Simulation summary

## HfSiO4 (hafnium silicate) (Cmmm), (010)-oriented surface, d_slab = 13.0 Å
DFT-r2SCAN results
E_vac − E_CBM: 5.32 eV

## ordered Ge0.5Si0.5O2 (Cmmm), (100)-oriented surface, d_slab = 12.1 Å
WC results
E_vac − E_CBM: 5.29 eV

## TiO2 (titanium dioxide) (Pnma), (001)-oriented surface, d_slab = 9.0 Å
DFT-PBE results
E_vac − E_CBM: 3.93 eV
lab value: TiO2 (phase not stated): electron affinity = 4 eV

## wurtzite boron nitride, (10-10)-oriented surface, d_slab = 8.8 Å
WC results
E_vac − E_CBM: 2.66 eV
lab value: BN (cubic, F-43m): electron affinity = -0.3 eV

## Ge2ScSbTe5 (Cm), (010)-oriented surface, d_slab = 5.9 Å
DFT-r2SCAN results
E_vac − E_CBM: 3.63 eV

## SnZnSSe (R3m), freestanding sheet, 3-layer-thick film
rev-vdW-DF2 results
remark: doubtful
E_vac − E_CBM: 4.20 eV

## YSc2InN4 (I-4m2), (100)-oriented surface, d_slab = 9.3 Å
revTPSS results
E_vac − E_CBM: 2.54 eV

## LiBeAs (P4/nmm), (100)-oriented surface, d_slab = 11.2 Å
SCAN results
E_vac − E_CBM: 2.80 eV

## Ti2N2ClBr, neutral bromine antisite on the chlorine site in a sheet, 24-atom supercell
DFT-PBE results
remark: doubtful
E_vac − E_CBM: 5.61 eV

## PbSnTe2 (P4/mmm), (110) surface, 9.6 Å film
DFT-PBEsol results
E_vac − E_CBM: 3.87 eV

## Ga4AlP5 (I-4m2), (100) surface, 7.8 Å film
DFT (LDA) results
E_vac − E_CBM: 4.42 eV

## ZrO2 (P42/nmc), (100) surface, 5.4 Å film
DFT-PBE results
E_vac − E_CBM: 2.13 eV
lab value: ZrO2 (phase not stated): electron affinity = 2.4 eV

## ordered K0.5Na0.5I (R-3m), (11-20)-oriented surface, d_slab = 7.1 Å
DFT-PBEsol results
E_vac − E_CBM: 2.04 eV

## zinc-blende Si0.5Ge0.5 (F-43m), (110)-oriented surface, H-capped slab of thickness 7.8 Å
DFT (LDA) results
E_vac − E_CBM: 3.52 eV

## Cd2Zn3S3Se2 (R3m), (11-20) surface, 4.0 Å film
DFT (LDA) results
E_vac − E_CBM: 3.65 eV

## rutile hafnium oxide, (001)-oriented surface, d_slab = 14.6 Å
DFT-PBE results
E_vac − E_CBM: 2.00 eV
lab value: HfO2 (phase not stated): electron affinity = 2.7 eV

## C (carbon) (Fd-3m), (110)-oriented surface, H-capped slab of thickness 7.5 Å
DFT-PBEsol results
E_vac − E_CBM: 1.04 eV

## InGaPAs (Pmn2_1), (100)-oriented surface, d_slab = 4.1 Å
DFT-PBE results
E_vac − E_CBM: 3.60 eV

## WMoS2Se2 (Cm), freestanding sheet, 2-layer-thick film
PBE+D3(BJ) results
remark: doubtful
E_vac − E_CBM: 3.84 eV

## KGaF4 (potassium tetrafluorogallate) (I-4m2), (100)-oriented surface, d_slab = 7.4 Å
DFT-PBEsol results
E_vac − E_CBM: 3.59 eV

## h-magnesium oxide, (10-10)-oriented surface, d_slab = 12.2 Å
rSCAN results
E_vac − E_CBM: 1.99 eV
lab value: MgO (Fm-3m): electron affinity = 1 eV

## chalcopyrite CuInS2 (I-42d), (110) surface, 7.9 Å film
DFT-HSE06 results
E_vac − E_CBM: 4.16 eV
lab value: CuInS2 (chalcopyrite, I-42d): electron affinity = 4.04 eV

## Sc4YN5 (C2/m), (100)-oriented surface, d_slab = 14.1 Å
DFT-r2SCAN results
E_vac − E_CBM: 3.31 eV

## Si2N2O (disilicon dinitride oxide) (Cmc2_1), (010)-oriented surface, d_slab = 5.5 Å
r2SCAN+D3(BJ) results
E_vac − E_CBM: 3.41 eV

## PbSnSSe (P3m1), (11-20)-oriented surface, d_slab = 8.2 Å
DFT-r2SCAN results
E_vac − E_CBM: 3.68 eV

## Ba2PCl (R-3m), (11-20)-oriented surface, d_slab = 4.6 Å
DFT-r2SCAN results
E_vac − E_CBM: 1.36 eV

## MgZnO2 (P3m1), (11-20) surface, 8.2 Å film
DFT (LDA) results
E_vac − E_CBM: 4.12 eV

## stishovite (SiO2) (P42/mnm), (001) surface, 5.4 Å film
DFT-PBEsol results
E_vac − E_CBM: 3.69 eV
lab value: SiO2 (amorphous): electron affinity = 0.9 eV (298 K)

## In5GaTe3Se3, freestanding sheet
revPBE results
remark: doubtful
E_vac − E_CBM: 3.77 eV

## BiGaO3 (R3c), (11-20)-oriented surface, d_slab = 11.0 Å
r2SCAN+rVV10 results
E_vac − E_CBM: 3.98 eV

## KLiAu2S2 (Amm2), (010) surface, 14.7 Å film
DFT-PBE results
remark: doubtful: the cells may differ in a second way, such as a distortion that only some of them made, so their differences needn't come from the stated change
E_vac − E_CBM: 3.01 eV

## AlSb (aluminum antimonide), (110)-oriented surface, d_slab = 15.4 Å
PW91 results
E_vac − E_CBM: 4.21 eV
lab value: electron affinity = 3.6 eV (single crystal, (110) face, 300 K)